formula  symmetry  system  functional  remark  result
the reaction SiH2I2* → SiH2I* + I* on Cu(111)  -  -  harmonic transition-state theory on r²SCAN+rVV10//rev-vdW-DF2  the same calculation in rev-vdW-DF2 missed its lab check on barriers; an adsorbate has partly split; it probably has a faster way to split  base-10 logarithm of the forward reaction rate constant in s⁻¹ at 200 °C 11.9; base-10 logarithm of the forward reaction rate constant in s⁻¹ at 300 °C 12.0; base-10 logarithm of the forward reaction rate constant in s⁻¹ at 400 °C 12.0
one Ti atom on a perfect GaSe monolayer without a substrate  -  transition state for permeation through the layer  r²SCAN+rVV10  the highest hop lies on one face, not in the crossing  atom–sheet distance, measured from the sheet's mid-plane 4.09 Å; Bader charge on the Ti atom 0.84 e; Ti magnetic moment (Hirshfeld) 2.69 μ_B; total spin magnetic moment 4 μ_B; distance of closest approach between Ti and Se atoms 2.68 Å; deformation energy of the sheet 0.40 eV
amorphous InGaZnO₄ with a low mass density of 5.24 g cm⁻³  -  O atom (bonded to 2 In and 1 Ga; 3.24 Å from the defect) at an O vacancy holding one H (charge -1; as H on metal; the missing O was bonded to 1 Ga and 2 Zn; nearest metals Zn at 1.3 Å, Zn at 1.6 Å, Ga at 1.7 Å, In at 3.1 Å and Zn at 3.5 Å)  LAK on r²SCAN geometries  such values missed their lab check; a learned potential made the glass; metals trap two of the electrons, and in HSE06 such forms are almost never as stable as charge +1  ¹⁷O quadrupolar coupling constant C_Q 4.16 MHz
gaseous WH5  -  name: tungsten pentahydride  ωB97M-V//ωB97X-D3(BJ)  -  ΔE for cation relaxation from the neutral equilibrium structure to a rearranged structure -0.30 eV; anion energy change on optimisation from the neutral molecule's geometry -0.41 eV
a-InGaZnO (In:Ga:Zn = 4:1:1)  -  O atom (bonded to 2 In, 1 Ga and 1 Zn; to 2 In and 1 Ga without the defect; 3.44 Å from the defect) at an O vacancy holding two H (charge +2; as one H on metal and a hydroxyl; the missing O was bonded to 2 In, 1 Ga and 1 Zn; nearest metals In at 1.6 Å, Ga at 2.4 Å, In at 2.5 Å, Zn at 2.8 Å and In at 3.7 Å)  HSE06 on r²SCAN geometries  such values missed their lab check; a learned potential made the glass  ¹⁷O quadrupolar coupling constant C_Q 2.46 MHz
hydroxylated α-Al₂O₃(0001) termination with 15.3 μ-OH/nm²  -  Ge atom (bonded to 2 Cl, and to O of the surface) of intact adsorbed GeCl2, coverage = 0.73/nm2  HSE06 ΔSCF on r²SCAN+rVV10 geometries  its lab check passed, but had no case like this; a 3p hole stands in for the 3d one  binding energy E_b of the germanium 3d5/2 level with respect to the vacuum level of the surface without adsorbates (calibrated to one measured line) 35.48 eV
reaction Ru(acac)2(CO)2* → Ru(acac)(CO)2* + acac* on Ru(0001) precovered with 7.5 H per nm²  -  1.59 nm² cell, acac: acetylacetonate  harmonic transition-state theory on rev-vdW-DF2  this method missed its lab check on clean surfaces' barriers; any barrier to entering the layer is left out; the saddle is mainly another motion than the bond's breaking; may be too fast, as any rise to the separated fragments isn't counted  log10 of the reactive sticking probability at 300 °C, assuming no blocking by the layer 0.0
an S vacancy near the interface of amorphous HfO2 on monolayer WS2  -  1.5 Å into the monolayer WS2 from interface 2, at a site bonded to 3 W  HSE06+D3(BJ)  one site in one model  total spin moment in charge state -2 0.00 μ_B; d_min(W–W) across the vacancy, q = -2 2.83 Å
gas-phase reaction Sb(NEt2)3 → Sb(NHEt)(NEt2)2 + C2H4  -  -  r²SCAN-D4//PBE0-D3(BJ)  not checked against measurements  reaction enthalpy at 298 K 79.4 kJ/mol
gas-phase dissociation TiMeF → TiMe + F  -  -  ωB97M-V//ωB97X-D3(BJ)  not checked against measurements  dissociation energy at 0 K 6.39 eV
bare (110) face of molybdenum  -  reaction MoO2(acac)2 → C10H13MoO6* + H* (by C-H scission; MoO2(acac)2 = bis(acetylacetonato)dioxomolybdenum) at a full inhibitor layer of (dimethylamino)trimethylsilane (bound by SiMe3(NMe2) → SiC5H14N* + ½ H2; 2.0 per nm²), less one molecule per cell,, in-plane cell area 1.54 nm², pressure of the gas 10 Pa  transition-state theory on r²SCAN+rVV10  not checked against measurements; with estimated vibrations  Arrhenius activation energy E_a with the adsorbed state as initial state, T = 250 °C 0.18 eV; log10 of the prefactor of the reaction from the adsorbed state in s⁻¹ at 250 °C 13.1; log10(k/s⁻¹) from the adsorbed state at 250 °C 11.3; base-10 logarithm of the reverse rate coefficient in s⁻¹ at 250 °C 6.4; log10 of the reactive sticking coefficient at 250 °C 0.0
SiCl₄ adsorbed on a freestanding MoS₂ monolayer with one S vacancy per 16 top-layer S sites  -  adsorbed as the whole molecule, 0.72 per square nanometre  RPA@PBEsol//r²SCAN+rVV10  not checked against measurements  adsorption energy, negative when adsorption is favourable -0.37 eV
subsurface interstitial O under the Si-terminated CoSi2(111) surface  -  the most weakly bound atom of an adsorbed layer of 4.0 O atoms/nm² (2 per cell), with the others left on the surface, most stable site up to 2.58 Å deep  rev-vdW-DF2  -  signed vertical distance of O above the clean slab's top atoms -1.66 Å; r(O–nearest Si) 1.70 Å; r(O–nearest Co) 1.91 Å; minimum separation between this O and the remaining O adatoms 3.18 Å; O Bader charge -1.54 e
adsorbate-free Rh (111) facet  -  C atom (in C10H10Co2O4; bonded to C and 2 Co, and to 3 Rh of the surface) of reacted dicobalt hexacarbonyl tert-butylacetylene (split into C10H10Co2O4 (on Rh) and 2 × CO (on Rh)), coverage = 1.01/nm2  PBEsol ΔSCF on r²SCAN+rVV10 geometries  its lab check passed, but had no case like this; other products may be lower  E_B(C 1s) (E_F = 0, calibrated to one experimental line) 284.28 eV
tetragonal niobium arsenide (NbAs)  I4₁md, tetragonal  freestanding 0.59 nm (001) film, 4 atomic planes, different top and bottom terminations (top: Nb), ordered array of 8.3 N adatoms per nm² on the upper surface, at 300 K, current flow in the poorer-conducting in-plane ⟨100⟩ direction  r2SCAN meta-GGA  not checked against measurements; for the clean film: magnetic here, unlike the bulk, perhaps spuriously  fraction of the adsorbate-free film's ballistic conductance along the same lattice direction 2.20
HfSiO4  I41/amd  vacancy of Si, net spin 1 μB at charge -1 and 2 μB at charge -2, in a metastable form at charge -2  r2SCAN meta-GGA  one charge is never the lowest (negative U); a lower electronic state was found; such barriers missed their lab check, and real ones can be far lower  classical thermal barrier for electron capture from the 1D configuration-coordinate model, starting charge state -1 0.01 eV; nonradiative electron capture barrier in the Marcus approximation, charge state -1 before capture 0.01 eV
zinc-blende indium arsenide  -  Mn_In  r²SCAN+rVV10 with HSE06 band edges  this method missed its lab check  upper limit of the stable charge-state range 0.00 e; minimum stable charge state -1 e
gallium zinc oxide (amorphous, 1 Ga per 5 Zn)  -  Zn atom (bonded to 4 O at 1.92 to 2.05 Å), pristine, quenched model 2  LAK on r²SCAN geometries  such values missed their lab check; a learned potential made the glass  ⁶⁷Zn C_Q 22.8 MHz
C₆H₆* → c-[CCHCHCHCHCH]* + H* step on the Ni(111) slab  -  -  harmonic transition-state theory on r²SCAN+rVV10//rev-vdW-DF2  the same calculation in rev-vdW-DF2 missed its lab check on barriers  base-10 logarithm of the forward reaction rate constant in s⁻¹ at 200 °C 2.6; base-10 logarithm of the forward reaction rate constant in s⁻¹ at 300 °C 4.6; base-10 logarithm of the forward reaction rate constant in s⁻¹ at 400 °C 6.0; base-10 logarithm of the per-site reverse rate constant in s⁻¹ at 300 °C and unit coverages 9.6; base-10 logarithm of the reactive sticking coefficient at 300 °C 0.0
o-ZrO₂ (Pca2₁, polar)  -  (101) thin film under -1% epitaxial strain, equal biaxial, single-domain, Cartesian 1 along the longest lattice vector, 3 along +P with fluorite as the zero of polarization  r2SCAN meta-GGA  not checked against measurements  stiffness matrix element C44 90 GPa; stiffness matrix element C55 89 GPa; stiffness matrix element C66 129 GPa
Mo substituting for Si at the asymmetric 60° grain boundary (-9 3 4)/(-5 -1 20) in C11b MoSi2  -  areal antisite concentration of 1.66 nm⁻², lowest-energy geometry obtained  LAK + Landauer transport  the same calculation in r2SCAN missed its lab check on pure metals' clean boundaries; includes any change in the boundary's own structure; a lower structure may exist; sensitive to the cell, as the crystal has few channels; may not be converged  excess specific resistance relative to the clean boundary -1.7 fΩ m²
indium zinc oxide (amorphous, 1 In per 1 Zn)  -  In atom (bonded to 6 O at 2.11 to 2.35 Å), pristine, quenched model 4  r2SCAN meta-GGA  such values missed their lab check, which had only other elements; a learned potential made the glass  C_Q(¹¹⁵In) -129 MHz; EFG asymmetry parameter η 0.23
isolated neutral Co–Mo atom pair  -  lowest-lying state found, measured from the free-atom dissociation limit  scalar-relativistic CCSD(T)  not checked against measurements  potential energy of interaction with the atoms 0.3 Å apart 7399.4 eV; potential energy of interaction with the atoms 0.35 Å apart 4949.9 eV; potential energy of interaction with the atoms 0.4 Å apart 3449.1 eV; potential energy of interaction with the atoms 0.45 Å apart 2458.6 eV; potential energy of interaction with the atoms 0.5 Å apart 1796.6 eV; potential energy of interaction with the atoms 0.6 Å apart 997.0 eV
clean Ge(001)-(2×1) under +1.5% biaxial strain  -  reaction Ge2H6(g) → GeH3* + GeH3* (dissociative adsorption; the two halves go to the two atoms of one dimer) at whichever two nearby dimer atoms give the lowest path (bare Ge and bare Ge), 2.64 nm² surface cell  rev-vdW-DF2//r²SCAN+rVV10  r2SCAN+rVV10 missed its lab check on barriers; a lower path may exist  activation barrier from the adsorbed state 0.68 eV; TS energy vs. separated reactants 0.17 eV; barrier for the reverse reaction 1.79 eV; effective energy barrier (largest climb from any state to any later state on the path) 0.68 eV